DFT results

We ran HSE06 ΔSCF on an O atom (bonded to 1 Si at 1.66 Å and 1 Hf at 1.98 Å with an angle of 104°; 2.1 Å from the defect's centre; 0.7 Å into the amorphous SiO2 from the interface) at interstitial H (charge -1; 2.3 Å into the amorphous SiO2 from the interface) in a stack of m-phase HfO$_{2}$(001) on an amorphous SiO$_{2}$ layer (remark: atoms' shifts narrowly missed their lab check; one small model of the interface; includes a wider rearrangement of the stack; atoms move off their sites; includes this model's interface dipole) and found that its ΔE$_{B}$(O 1s) relative to the average inside defect-free monoclinic HfO$_{2}$ is -1.49 eV.
When Cu on Hf's site in HfZrO4 (Pc) (polar orthorhombic phase, Hf and Zr in alternate (001) planes, charge -3, atom: O with 2 Zr at 2.05 to 2.17 Å and 1 Hf at 2.07 Å, 3.1 Å from the defect) is calculated with r²SCAN ΔSCF (remark: such values missed their lab check), the O 1s binding energy shift with respect to the corresponding site in the pristine bulk is -1.13 eV, the ΔE$_{B}$(O 1s) relative to the perfect-crystal O site average is -0.91 eV, the initial-state component of the oxygen 1s XPS chemical shift, referenced to the same crystallographic site in the defect-free host is -1.06 eV and the final-state relaxation contribution to the O 1s BE shift from the perfect-lattice value at the same site is -0.07 eV.
When an O atom (bonded to 1 Al at 1.87 Å and 3 Hf at 2.18 to 2.21 Å; bonded to the added Al; 4.4 Å into the monoclinic HfO2(010) from the electrode's outer plane) at Al on Hf's site (3.4 Å into the monoclinic HfO2(010) from the electrode's outer plane) in a stack of monoclinic HfO$_{2}$(010) sandwiched between TiN(001) electrodes with an excess of 7.5 O atoms/nm² is calculated with PBEsol ΔSCF on r²SCAN geometries (remark: atoms' shifts narrowly missed their lab check; one small model of the interface; the shift's zero is unsure by a few tenths of an eV), the O 1s binding energy shift referenced to the average in defect-free monoclinic HfO$_{2}$(010) at 3–5.5 Å from the metal is 0.41 eV, the initial-state O 1s binding-energy shift with respect to the mean peak position 3–5.5 Å from the metal in monoclinic HfO$_{2}$(010) without the defect is 0.22 eV and the final-state relaxation contribution to the O 1s binding energy shift relative to the average for atoms 3 to 5.5 Å from the metal in pristine monoclinic HfO$_{2}$(010) is 0.19 eV.
When the O atom (of those within 4 Å) whose 1s level changes most at an O vacancy holding one H (charge +1) in a-In–Ga–Zn–O with cation ratio In:Ga:Zn = 5:1:6 is calculated with LAK ΔSCF on r²SCAN geometries (remark: not checked against measurements; a learned potential made the glass; without the cell's charged background, about 0.2 eV higher per unit of positive charge; some sites include a lasting rearrangement of the glass), the site-averaged O 1s CLS (12 sites, site BE minus mean O BE in the defect-free film) is 0.11 eV, the O 1s core-level binding energy shift relative to the O average in the defect-free film (minimum over 12 sites) is -0.67 eV and the O 1s core-level binding energy shift relative to the O average in the defect-free film (maximum over 12 sites) is 0.83 eV.
We ran HSE06 ΔSCF on r²SCAN geometries on an O atom (of a hydroxyl; neighbours In at 2.19 Å (which has 5 O), In at 2.24 Å (6 O), In at 2.32 Å (3 O); H at 1.008 Å; 1.01 Å from the defect) at interstitial H (charge -1; as a hydroxyl; nearest metals In at 2.4 Å, In at 2.6 Å, In at 2.6 Å, In at 2.9 Å and In at 3.0 Å) in a-InZnO (In:Zn = 5:1) (remark: a learned potential made the glass; it may ionize in a larger cell; metals trap two of the electrons, and in HSE06 such forms are almost never as stable as charge +1; includes a lasting rearrangement of the glass; without the cell's charged background, about 0.2 eV higher per unit of positive charge) and found that its ΔBE(O 1s) relative to the O mean in the defect-free film is 1.38 eV.
When an O atom (of a hydroxyl; neighbours Zn at 2.02 Å (which has 4 O), Zn at 2.08 Å (4 O), Zn at 2.15 Å (4 O); H at 0.973 Å; 0.97 Å from the defect) at interstitial H (charge -1; as a hydroxyl; nearest metals Zn at 2.4 Å, Zn at 2.4 Å, Zn at 2.4 Å, Ga at 2.9 Å and Zn at 2.9 Å) in a-GaZnO (Ga:Zn = 1:5) is calculated with HSE06 ΔSCF on r²SCAN geometries (remark: a learned potential made the glass; metals trap two of the electrons, and in HSE06 such forms are almost never as stable as charge +1; without the cell's charged background, about 0.2 eV higher per unit of positive charge), the ΔBE(O 1s) relative to the O mean in the defect-free film is 2.02 eV.
When an O atom (neighbours In at 2.11 Å (which has 6 O), In at 2.12 Å (5 O), In at 2.25 Å (5 O), In at 2.26 Å (6 O)) in a-InGaO (In:Ga = 3:1) (defect-free, quenched sample 1) is calculated with LAK ΔSCF on r²SCAN geometries (remark: not checked against measurements; a learned potential made the glass), the ΔBE(O 1s) relative to the O mean in the defect-free film is 0.18 eV.
We ran HSE06 ΔSCF on r²SCAN geometries on interstitial H next to interstitial O in monoclinic HfO2 (P21/c) (charge -1, atom: O with 3 Hf at 2.08 to 2.11 Å and 3 O at 2.29 to 2.61 Å, 2.3 Å from the defect) (remark: such values missed their lab check) and found that its O 1s binding energy shift with respect to the corresponding site in the pristine bulk is -0.74 eV and its ΔE$_{B}$(O 1s) relative to the perfect-crystal O site average is -1.00 eV.
When an O atom (in ClMoO2; bonded to Mo, and to Ti of the surface) of reacted MoO2Cl2 (split into ClMoO2 (on Si and Ti) and Cl (on Ti)) on clean C54-TiSi$_{2}$(001) slab (coverage 0.64 per nm²) is calculated with r²SCAN ΔSCF on r²SCAN+rVV10 geometries (remark: not checked against measurements; the thin slab distorts; the surface is metastable, as it has a lower form; other products may be lower), the O 1s binding energy plus the adsorbate-free surface's work function minus the 1s binding energy of O bonded to Mo in gaseous MoO$_{2}$Cl$_{2}$ is -4.58 eV, the initial-state contribution to the O 1s core-level shift relative to O bonded to Mo in gas-phase MoO$_{2}$Cl$_{2}$, with the work function of the adsorbate-free surface added is -1.72 eV and the electronic relaxation part of the work-function-corrected oxygen 1s XPS shift vs. O attached to Mo in MoO$_{2}$Cl$_{2}$ vapour (Φ of the adsorbate-free surface added) is -2.86 eV.
We ran PBEsol ΔSCF on HSE06 geometries on an O atom (bonded to 1 Al at 1.72 Å, 1 Zn at 1.87 Å and 1 In at 2.08 Å; 3.1 Å from the defect's centre; 2.0 Å into the amorphous InGaZnO4 from the interface) at an O vacancy with added 2 F (charge 0; 0.5 Å into the amorphous Al2O3 from the interface) in a stack of amorphous Al2O3 on amorphous InGaZnO4 (remark: atoms' shifts narrowly missed their lab check; one small model of the interface; includes a wider rearrangement of the stack; atoms move off their sites) and found that its oxygen 1s binding energy minus its average over the interior of the amorphous InGaZnO$_{4}$ lacking the defect is 0.49 eV, its initial-state contribution to the O 1s core-level shift relative to the mean line position inside defect-free amorphous InGaZnO$_{4}$ is -0.18 eV and its final-state contribution to the O 1s core-level shift relative to the mean line inside defect-free amorphous InGaZnO$_{4}$ is 0.67 eV.
We ran PBEsol ΔSCF on r²SCAN+rVV10 geometries on an O atom (bonded to 3 Al of the surface) of adsorbed atomic O on bare Al(111) (coverage 0.91 per nm²) (remark: not checked against measurements) and found that its oxygen 1s core-electron binding energy shift (ΔCEBE) from O bonded to 2 H in gaseous H$_{2}$O, after addition of the work function of the surface without adsorbate is -4.76 eV.
When an O atom (bonded to N, and to Ta of the surface) of intact adsorbed N2O on distorted cubic TaN(100) without adsorbates (coverage 0.65 per nm²) is calculated with RPBE ΔSCF on r²SCAN+rVV10 geometries (remark: not checked against measurements; the thin slab distorts; the surface is metastable, as it has a lower form; the slab is probably too thin, so it may be 0.4 eV off; at best metastable, as a reacted form is lower), the O 1s binding energy plus the adsorbate-free surface's work function minus the 1s binding energy of O bonded to N in gaseous N$_{2}$O is -7.63 eV.
When an O atom (of a hydroxyl; neighbours In at 2.21 Å (which has 6 O), In at 2.28 Å (6 O); H at 0.967 Å; 0.97 Å from the defect) at an O vacancy holding two H (charge +2; as one H on metal and a hydroxyl; the missing O was bonded to 2 In and 2 Zn; nearest metals In at 2.0 Å, Zn at 2.1 Å, In at 2.7 Å, Zn at 3.3 Å and Zn at 3.4 Å) in a-InZnO (In:Zn = 2:1) is calculated with r²SCAN ΔSCF (remark: a learned potential made the glass; without the cell's charged background, about 0.2 eV higher per unit of positive charge), the ΔBE(O 1s) relative to the O mean in the defect-free film is 1.43 eV.
We ran HSE06 ΔSCF on r²SCAN geometries on an O atom (of a hydroxyl; neighbours Zn at 2.04 Å (which has 4 O), In at 2.19 Å (6 O), In at 2.33 Å (5 O); H at 0.986 Å; 0.99 Å from the defect) at interstitial H (charge -1; as a hydroxyl; nearest metals Zn at 2.5 Å, In at 2.7 Å, Ga at 2.8 Å, In at 2.8 Å and In at 3.0 Å) in a-In–Ga–Zn–O with cation ratio In:Ga:Zn = 1:3:2 (remark: a learned potential made the glass; metals trap two of the electrons, and in HSE06 such forms are almost never as stable as charge +1; includes a lasting rearrangement of the glass; without the cell's charged background, about 0.2 eV higher per unit of positive charge) and found that its ΔBE(O 1s) relative to the O mean in the defect-free film is 1.18 eV.
We ran LAK ΔSCF on r²SCAN geometries on an O atom (neighbours Ga at 1.83 Å (which has 4 O), Ga at 1.87 Å (4 O), In at 2.32 Å (6 O)) in amorphous In-Ga-Zn oxide (In:Ga:Zn = 2:2:1) (defect-free, quenched sample 1) (remark: not checked against measurements; a learned potential made the glass) and found that its ΔBE(O 1s) relative to the O mean in the defect-free film is 0.01 eV.
We ran r²SCAN ΔSCF on an O atom (of a hydroxyl; neighbours Ga at 1.93 Å (which has 5 O), Ga at 1.96 Å (5 O); H at 0.981 Å; 0.98 Å from the defect) at interstitial H (charge -1; as a hydroxyl; nearest metals Ga at 2.4 Å, Ga at 2.5 Å, Ga at 2.5 Å, Ga at 2.6 Å and Ga at 2.7 Å) in Ga$_{2}$O$_{3}$ (amorphous) (remark: a learned potential made the glass; metals trap two of the electrons, and in HSE06 such forms are almost never as stable as charge +1; includes a lasting rearrangement of the glass; without the cell's charged background, about 0.2 eV higher per unit of positive charge) and found that its ΔBE(O 1s) relative to the O mean in the defect-free film is 0.21 eV.